Task: estimate the r²SCAN result for Na₂PuSnS₄ in P2/m, No. 10.
Answer: mean Bader basin volume (Na) 9.5 Å³, mean Bader basin volume (Pu) 20.1 Å³, mean Bader basin volume (Sn) 18.9 Å³ and mean Bader basin volume (S) 31.8 Å³

Q: What does r²SCAN give for V2Ir9Cu in P4/mmm?
A: The mean Bader basin volume (V) is 8.3 Å³, the mean Bader basin volume (Ir) is 15.5 Å³ and the mean Bader basin volume (Cu) is 9.8 Å³.

Task: estimate the r²SCAN result for YAl₃ (yttrium trialuminide) in P6₃/mmc, No. 194.
Answer: mean Bader basin volume (Y) 15.9 Å³ and mean Bader basin volume (Al) 20.4 Å³

Task: estimate the r²SCAN result for wurtzite BeTe in P63mc.
Answer: mean Bader basin volume (Be) 3.0 Å³ and mean Bader basin volume (Te) 42.3 Å³

Q: What does r²SCAN give for TiRhSi in P2₁/m, No. 11?
A: The mean Bader basin volume (Ti) is 10.1 Å³, the mean Bader basin volume (Rh) is 18.4 Å³ and the mean Bader basin volume (Si) is 14.5 Å³.

Task: estimate the r²SCAN+rVV10 result for SrCdSn₂Cl₈ in P1̄, No. 2.
Answer: mean Bader basin volume (Sr) 19.5 Å³, mean Bader basin volume (Cd) 16.3 Å³, mean Bader basin volume (Sn) 23.8 Å³ and mean Bader basin volume (Cl) 32.3 Å³

Q: What does r²SCAN give for Cs₄AgAuO in P2₁/m, No. 11?
A: The mean Bader basin volume (Cs) is 44.9 Å³, the mean Bader basin volume (Ag) is 62.8 Å³, the mean Bader basin volume (Au) is 51.2 Å³ and the mean Bader basin volume (O) is 21.9 Å³.

Q: What does r²SCAN+rVV10 give for CsLaTe₂ in R3̄m, No. 166?
A: The mean Bader basin volume (Cs) is 41.2 Å³, the mean Bader basin volume (La) is 24.1 Å³ and the mean Bader basin volume (Te) is 52.9 Å³.

Task: estimate the r²SCAN result for Gd₃YV₄O₁₆ in C222, No. 21.
Answer: mean Bader basin volume (Gd) 13.9 Å³, mean Bader basin volume (Y) 12.1 Å³, mean Bader basin volume (V) 7.4 Å³ and mean Bader basin volume (O) 15.2 Å³

Task: estimate the r²SCAN result for SrRhGa in P4/nmm, No. 129.
Answer: mean Bader basin volume (Sr) 22.7 Å³, mean Bader basin volume (Rh) 21.4 Å³ and mean Bader basin volume (Ga) 27.7 Å³

Task: estimate the r²SCAN+U result for Ba₂CaCuMo₂F₁₄ in C2/c, No. 15.
Answer: mean Bader basin volume (Ba) 23.7 Å³, mean Bader basin volume (Ca) 11.4 Å³, mean Bader basin volume (Cu) 9.6 Å³, mean Bader basin volume (Mo) 12.5 Å³ and mean Bader basin volume (F) 13.9 Å³

Q: What does r²SCAN give for DyPdGa₂ in Cmcm, No. 63?
A: The mean Bader basin volume (Dy) is 16.5 Å³, the mean Bader basin volume (Pd) is 21.1 Å³ and the mean Bader basin volume (Ga) is 17.6 Å³.